Calculated properties

Task: estimate the r²SCAN result for Gd<sub>3</sub>PbPt<sub>2</sub>Y<sub>2</sub> (I-42m, No. 121).
Answer: formation energy from the elements -0.9 eV atom⁻¹